Zr3N2 (space group R-3c) / r2SCAN / volume: 14.5 Å³/atom
InS (space group Pnnm), temperature: 300 / Boltzmann equation in PET-MAD, on a structure that the potential relaxed and DFT didn't / share of the lattice thermal conductivity that is tunnelling between modes at 300 K by the Boltzmann equation in a learned potential: 0.91 % / share of the heat-carrying phonons' scattering that is by four-phonon collisions at 300 K by the Boltzmann equation in a learned potential: 5.4 % / free path beyond which half of the heat is carried at 300 K by the Boltzmann equation in a learned potential: 82.2 nm / lattice thermal conductivity along a at 300 K by the Boltzmann equation in a learned potential: 3.55 W/(m K) / lattice thermal conductivity along b at 300 K by the Boltzmann equation in a learned potential: 7.09 W/(m K) / lattice thermal conductivity along c at 300 K by the Boltzmann equation in a learned potential: 10.44 W/(m K)
Sc₈N₇ (space group Fm3̄m, cubic) / PBEsol / shear modulus: 146 GPa / Young's modulus: 350 GPa
OsWRe2O12 (space group R-3m), spin-orbit: if heavy / the bands' velocities (r²SCAN, with PBEsol's spin-orbit correction) / plasma energy in r2SCAN, with any correction for spin-orbit coupling: 3.27 eV
AlCuCoTa (space group F4̄3m, cubic) / r2SCAN / shear modulus: 67 GPa / Young's modulus: 180 GPa
SnHgCaSr (space group P4/nmm, tetragonal) / HSE06 (remark: without spin-orbit coupling) / calculated band gap: 0.37 eV
PdSnTe (space group P213) / r²SCAN+rVV10 / bulk modulus: 91 GPa
TiWRe2 (space group R-3m), (10-10) surface / PBEsol / surface energy: 3.68 J/m2
Gd3Ti4SbO14 (space group P21) / r²SCAN+U / shear modulus: 81 GPa / Young's modulus: 207 GPa
ordered W₀.₅Mo₀.₅S₂ (space group Pmma, orthorhombic), carriers: holes / a thermal average over PBEsol's bands (fitted to HSE06's) / holes' conductivity mass on HSE06's bands: 0.699 mₑ
ordered Ga₀.₅Al₀.₅Ge₀.₅Si₀.₅As(101̄1) surface (space group P6₃mc, hexagonal) / r²SCAN+rVV10 (remark: may be polar) / surface energy: 1.12 J/m2
Sn (space group Fd3̄m, cubic), temperature: 300 / Boltzmann equation in PET-MAD, on a structure that the potential relaxed and DFT didn't / share of the lattice thermal conductivity that is tunnelling between modes at 300 K by the Boltzmann equation in a learned potential: 0.99 % / share of the heat-carrying phonons' scattering that is by four-phonon collisions at 300 K by the Boltzmann equation in a learned potential: 18.0 % / free path beyond which half of the heat is carried at 300 K by the Boltzmann equation in a learned potential: 440.9 nm / lattice thermal conductivity along a at 300 K by the Boltzmann equation in a learned potential: 18.40 W/(m K) / lattice thermal conductivity along b at 300 K by the Boltzmann equation in a learned potential: 18.40 W/(m K) / lattice thermal conductivity along c at 300 K by the Boltzmann equation in a learned potential: 18.40 W/(m K); vs experimental value: Sn (I41/amd): thermal conductivity 74 W/(m K) (in the basal plane, 300 K), thermal conductivity 51.6 W/(m K) (along c, 298.2 K)
Ti₁₃ScN₁₆(110) surface (space group P4/mmm, tetragonal) / r2SCAN / surface energy: 1.35 J/m2
ordered Sn₀.₅Ge₀.₅Te (space group P2₁/m, monoclinic) / AMSET without the carriers' screening of phonons (r²SCAN's bands fitted to HSE06's, with spin-orbit coupling) / share of polar phonons in the pure crystal's scattering of electrons at 300 K: 78 % / ratio of the best axis's peak power factor with electrons at 300 K by AMSET to the worst axis's at that doping: 17.9 / peak power factor with electrons at 300 K by AMSET along the best axis: 51.4 μW/(cm K²) / conductivity with 10¹⁹ electrons per cm³ at 300 K by AMSET: 371 S/cm / mobility with 10¹⁹ electrons per cm³ at 300 K by AMSET: 231 cm²/(V s)
Sr₂N (space group R3̄m, rhombohedral) / phonons alone in PBEsol, at 300 K / mean free path of electrons at 300 K: 38.9 nm
GaZnLiN₂ (space group P4̄m2, tetragonal) / HSE06 / calculated band gap: 2.16 eV